Calculated properties

Al0.67Sc0.33N in the NaCl (B1) structure containing 2.08% zinc and 2.08% silicon on the metal sites, 0 GPa, Al30Sc16SiZnN48 quasirandom supercell, single configuration; GGA-PBEsol (remark: not checked against measurements); lattice parameter a: 4.213 angstrom
AlHCl* → AlCl* + H* on the Al-terminated Ni2Al3(10-11) surface; r2SCAN+rVV10//rev-vdW-DF2 (remark: the same calculation in rev-vdW-DF2 missed its lab check); activation energy from the adsorbed reactant: 0.38 eV
Al2O3 on cation-terminated In0.5Ga0.5As(001), O vacancy (charge +2; 0.8 Å into the amorphous Al2O3 from the interface; nearest its centre are In at 2.5 Å, Al at 2.9 Å and O at 2.9 Å) in a stack; PBEsol on HSE06 geometries (remark: atoms' shifts narrowly missed their lab check; one small model of the interface; the alloy is an ordered stand-in; atoms move off their sites); defect-induced initial-state ΔEB(O 1s) for one atom at a distance of 3.9 Å from the defect center: 0.37 eV; defect-induced initial-state ΔEB(O 1s) for one atom at a distance of 4.0 Å from the defect center: 0.41 eV; defect-induced initial-state ΔEB(Al 2p) for one atom at a distance of 4.0 Å from the defect center: 0.37 eV; defect-induced initial-state ΔEB(Al 2p) for one atom at a distance of 4.1 Å from the defect center: 0.38 eV
the aqueous cleavage of the W-O bond of WO2(OH)-OWO2OH (a cluster model of WO3) by acid hydrolysis with H3O⁺, 3 further explicit waters, etchant at 1 mol/L, hydrolysis; r2SCAN-D4/SMD//B3LYP-D4 (remark: this method missed its lab check; the metal has fewer neighbors than in many solids, so may react far more easily than its film; the metal may hold too few waters; ωB97M-V's barriers on metals are below measured ones; forms with a further bridge, which can be much lower, were left out); effective activation Gibbs energy at 25 °C (maximum rise above the lowest preceding minimum, reactants included): 45.6 kJ mol⁻¹; lg(k/s⁻¹) per bond from Eyring theory at 25 °C and c(etchant) = 1 mol/L: 4.8
amorphous 1:1:2 indium-gallium-zinc oxide, O atom (bonded to 1 In and 2 Ga; 3.76 Å from the defect) at interstitial H (charge -1; as H on metal; nearest metals Zn at 1.7 Å, Ga at 1.7 Å, Zn at 2.6 Å, Ga at 3.2 Å and In at 3.3 Å); HSE06 on r2SCAN geometries (remark: such values missed their lab check; a learned potential made the glass; usually not the lowest form at this charge; includes a lasting rearrangement of the glass); ¹⁷O quadrupolar coupling constant C_Q: 5.63 MHz
α-cristobalite SiO2(101) with a single-silanol density of 4.9 nm⁻², band of the antisymmetric Mo-Cl stretch of Cl bonded to Mo (the lower in wavenumber of 2 such; one mode per cell) at the reacting site before the step O-MoCl4* + AlEt3 → O-MoEtCl3* + AlEt2Cl (earlier: MoCl5 binds at O-H and loses Cl as HCl), 1.6 nm² surface cell; r2SCAN+rVV10 (remark: such values missed their lab check in r2SCAN+rVV10; less sure, as it couples to atoms that were held); harmonic vibrational wavenumber ν̃: 376 cm-1
alpha-quartz germanium dioxide in P3_121, trigonal, Al substituting for Ge, charge 0, spin 1/2, about C1 symmetry, nucleus: O with 1 Ge at 1.82 Å and 1 Al at 1.87 Å, with the most spin; HSE06 (remark: HSE06, which gave the structure, may spread the hole too far); ¹⁷O isotropic hyperfine coupling constant: -47.0 MHz; anisotropic part b of the ¹⁷O hyperfine interaction (A∥ = a_iso + 2b): -121 MHz; ¹⁷O NQCC: -12.3 MHz; quadrupole asymmetry parameter: 0.81; Voronoi atomic spin population ρ: 0.810 electrons; spin-up minus spin-down s occupation in the atom's PAW sphere: 0.012 electrons
bilayer of CdI2-type ZnBr2 on SnS2 in parallel AbC AbC stacking (sites lettered from the bottom), anion positions in capital letters, lowest plane first, strained to remove the lattice mismatch; HSE06 on r2SCAN+rVV10 geometries (remark: not checked against measurements); VBM with respect to the top-side vacuum level (at 0.32 of the way from Γ to M): -7.384 eV; VBM weight on layer 1 from the bottom: 98 %; VBM weight on layer 2 from the bottom: 2 %; E_CBM at M w.r.t. the vacuum above the top surface: -4.896 eV; contribution of layer 1 from the bottom to the conduction band minimum: 99 %; contribution of layer 2 from the bottom to the conduction band minimum: 1 %
the gas-phase silylation NbI5 + SiH2Cl2 → Nb(SiHCl2)I4 + HI; transition-state theory with Eckart tunneling on ωB97M-V//ωB97X-D3(BJ) (remark: not checked against measurements); log10 of the reaction efficiency k/k_coll at 100 °C in the high-pressure limit: -19.0; log10 of the reaction efficiency k/k_coll at 200 °C in the high-pressure limit: -16.3; log10 of the reaction efficiency k/k_coll at 300 °C in the high-pressure limit: -14.5; log10 of the reaction efficiency k/k_coll at 400 °C in the high-pressure limit: -13.3
aqueous reaction HF + C2H8O2Si2 (SMILES O[Si]1(O)C[SiH2]C1) → SiF(OH)2(CH2SiH2CH3), undissociated solutes at 1 mol L⁻¹ in pure water, no explicit solvent molecules; r2SCAN-D4/SMD//B3LYP-D4 (remark: checked against only a few measurements; the continuum hydrates HF too weakly); ΔG at 25 °C: -196.8 kJ mol⁻¹
uncharged 180° domain wall in an SnS-type monolayer of Sn2SeTe (Sn and Se above, Sn and Te below), two walls every 10 cells, initial wall centre on a row whose metal sits up; GGA-PBEsol (remark: not checked against measurements; the wall may be at a saddle, and functionals differ widely); domain-wall energy per unit length (negative when stripes are favoured): 9.67 meV/Å; domain-wall width estimated from the steepest between-row gradient: 11.5 angstrom; peak polar displacement between the walls normalised to that of the uniformly polarised layer: 0.91
rhombohedral perovskite lanthanum aluminate, N-N pair (N_O–N_O), minimum-energy configuration at every charge state; DD-r2SCAN (remark: rough, as the host's stress is far from linear; not checked against measurements); relaxation volume of the defect with charge +3, electron chemical potential at the VBM: 14.4 Å³; Ω_rel for q = +3 with EF at the conduction-band minimum: 10.4 Å³
gaseous IrMeF, name: fluoro(methyl)iridium; binary-encounter-Bethe (BEB) theory on G0W0 levels//ωB97X-D3(BJ) (remark: not checked against measurements; a ground state's spin is unsure); total EI cross section (70 eV): 11.1 Å²; total EI cross section (100 eV): 11.0 Å²; total EI cross section (200 eV): 9.04 Å²; total EI cross section (500 eV): 5.50 Å²; total EI cross section (1000 eV): 3.38 Å²
As-site-doped AlAs (F-43m) with 6.8×10²⁰ Te atoms per cm³ (3.12% of that sublattice), periodically repeated neutral dopants, lattice constants fixed at the undoped r2SCAN values, no SOC; r²SCAN (remark: not checked against measurements); ΔEC on doping, lowest sublevel of the split edge: -0.150 eV; spectral weight (split conduction band edge, lowest level): 33 %; ΔEC on doping, 2nd-lowest sublevel of the split edge: 0.000 eV; unfolded spectral weight of the second-lowest component of the split conduction band minimum: 67 %
an extra Co atom in amorphous SiOₓ with x = 1.75, charge +1, Fermi level at mid-gap, mean over cells' lowest sites; r²SCAN (remark: not checked against measurements; the glass is a bond-switching model); solution energy relative to bulk Co: 3.14 eV; dissolution energy with respect to a free Co atom: -1.48 eV
the reaction HfCp2Cl2* → HfCpCl2* + (Cp)* on Hf/N-terminated HfN(100); rev-vdW-DF2 (remark: DFT didn't follow the whole path); breaking Hf-C bond distance at the TS: 2.54 angstrom; magnitude of the imaginary vibrational wavenumber at the saddle point, slab kept rigid: 50 cm-1; net Bader charge of the adsorbate at the transition state: -0.72 e; zero-point energy contribution to the forward activation barrier: 0.00 eV
individual Al atom on the (110) surface of Rh; transition-state theory on RPBE with PBEsol's prefactor (remark: the same calculation in r2SCAN+rVV10 missed its lab check on barriers; the prefactor is assumed, and may be tenfold off); atomic exchange rate per path, adatom with surface atom, at 25 °C: 690 s⁻¹; atomic exchange rate per path, adatom with surface atom, at 100 °C: 60000 s⁻¹; atomic exchange rate per path, adatom with surface atom, at 250 °C: 9.7e+06 s⁻¹; atomic exchange rate per path, adatom with surface atom, at 400 °C: 1.6e+08 s⁻¹
Ir (iridium) in Fm-3m, cubic, self-supporting film (orientation (100), thickness 5.01 nm), 26-layer slab; PBEsol + non-self-consistent spin-orbit coupling on rescaled r2SCAN geometries; DOS at EF: 0.954 states/(eV atom)
a-In-Zn-O (cation ratio In:Zn = 1:1), In atom (bonded to 6 O; to 5 O without the defect; 2.75 Å from the defect) at interstitial H (charge -1; as a hydroxyl; nearest metals Zn at 2.5 Å, In at 2.6 Å, In at 2.8 Å, Zn at 2.8 Å and In at 3.5 Å); r²SCAN (remark: such values missed their lab check, which had only other elements; a learned potential made the glass; it may ionize in a larger cell; metals trap two of the electrons, and in HSE06 such forms are almost never as stable as charge +1; includes a lasting rearrangement of the glass); ¹¹⁵In NQCC (C_Q): 169 MHz; η (EFG): 0.42
2H-WSe2 (P63/mmc) with Sb on 2.08% of the Se sites (6.7×10²⁰ cm⁻³), bulk layered crystal, periodic array of neutral dopants, at the undoped r2SCAN+rVV10 lattice, no spin-orbit coupling; HSE06 on r2SCAN+rVV10 geometries (remark: this method missed its lab check); theoretical dopant-induced band-gap change ΔEg between host-derived band edges: -0.082 eV
Ag in Fm-3m, interstitial N, most stable site, N next to 6 Ag, N taken from NH3 with release of H2; PBEsol on rescaled r2SCAN geometries (remark: the same calculation in r2SCAN missed its lab check on heats of solution); heat of solution without zero-point correction: 4.15 eV; zero-point-corrected dissolution energy (zero-point term from r²SCAN): 3.71 eV
diamond cubic silicon, C-F pair (C_i–F_i), total magnetic moment 1 μB for q = 0 and 0 μB for q = -1; HSE06 (remark: such values missed their lab check); photoluminescence linewidth at 0 K for recombination of a conduction-band electron with the defect in charge state 0: 0.14 eV; emission linewidth at 0 K for hole capture by the -1 charge state: 0.14 eV
hydroxylated m-HfO2(-111) surface with terminal OH, bridging OH and H2O coverages of 2.3, 2.3 and 2.3 nm⁻², surface Hf atom (bonded to 7 O, and to O of the adsorbate; 2.3 Å below the adsorbate-free surface's top heavy atom) beside adsorbed atomic O, adsorbate coverage of 0.76 per nm²; r2SCAN ΔSCF on r2SCAN+rVV10 geometries (remark: its lab check passed, but had no case like this; less sure for a transition metal in a compound); XPS chemical shift of Hf 4f7/2 from the substrate component: 0.28 eV; Hf 4f7/2 initial-state shift vs. the substrate line: 0.18 eV; Hf 4f7/2 core-level shift from the substrate line (final-state part only): 0.10 eV
surface reaction Al(CH3)3* → Al(CH3)2* + CH3* on NiAl(110) (Al/Ni termination) precovered with 1.2 iPr-dad/nm², 1.64 nm² cell, iPr-dad: 1,4-diisopropyl-1,4-diazabutadiene; RPBE//rev-vdW-DF2 (remark: the clean surface's cell may differ in width); transition-state energy relative to that on the clean surface, both referenced to the gas phase: 0.49 eV